DFT results

N_Si substituent at a Si dangling-bond site with three C back-bonds near the SiO<sub>2</sub>/4H-SiC(11-20) interface, site 0.8 Å into 4H-SiC from slab interface 2 / TASK (remark: one site in one model; a metastable level in HSE06; the same calculation in HSE06 missed its lab check) / E(0/-1) − E<sub>V</sub> in terms of the 4H-SiC valence band edge: 2.77 eV / E(-1/-2) − E<sub>V</sub> in terms of the 4H-SiC valence band edge: 2.94 eV